First-principles data

| Compound | Case | Method | Remark | Length of the shortest adsorbate-to-surface Cl-Hf bond [angstrom] | Length of the shortest adsorbate-to-surface Cl-N bond [angstrom] | Shortest hydrogen bond donated by surface N-H groups, H···Cl distance [angstrom] | Maximum change in Cl–Cl bond length upon adsorption [angstrom] |
|---|---|---|---|---|---|---|---|
| Cl2 on aminated m-HfO2(001) (3.8 bridging NH2 and 3.8 bridging OH per nm²) | coverage 0.95 × 10¹⁴ cm⁻², molecular state | r2SCAN+rVV10 | the surface is metastable, as it has a lower form; at best metastable, as a reacted form is lower in r2SCAN+rVV10; a bond of the surface opens | 2.69 | 2.09 | 2.58 | 0.326 |